Simulation summary

DD-PBE0 on HSE06 geometries predicts that sulfur replacing phosphorus paired with sulfur replacing phosphorus (S_P–S_P) in gallium phosphide (charge +1, spin 1/2, about C2v symmetry, nucleus: P with 4 Ga at 2.35 to 2.39 Å, 2.39 Å from the atom with the most spin, mean of 2 alike) (remark: this charge is never the stable one; the isotropic part lacks core polarization) has an A_iso(³¹P) of 124 MHz and a dipolar ³¹P hyperfine coupling T (A∥ = A_iso + 2T) of 17.7 MHz.